Simulation summary

r2SCAN+rVV10 predicts that tetragonal SrMgBiF (P4/nmm) (at 600 K) has a lattice contribution to the thermal conductivity along a within one grain of size 100 nm of 1.3 W/m-K, an intragrain lattice thermal conductivity along b for a grain size of 100 nm of 1.3 W/m-K and a κL ∥ c (within one 100 nm grain) of 0.76 W/m-K. DFT-r2SCAN gives K2Na4Be2O5 (P42/mnm) (at 600 K) a lattice contribution to the thermal conductivity along a within one grain of size 100 nm of 1.9 W/m-K, an intragrain lattice thermal conductivity along b for a grain size of 100 nm of 1.9 W/m-K and a κL ∥ c (within one 100 nm grain) of 1.1 W/m-K.